When tungsten at the (10-13)[1-210] symmetric tilt grain boundary in hcp ruthenium (area per solute atom of 0.67 nm²) is calculated with DFT-r2SCAN (remark: not checked against measurements; the host has moments that may be an artifact), the surface segregation energy from a substitutional site in bulk Ru, solute at its most stable site on either fracture surface (negative if bound) is -0.26 eV.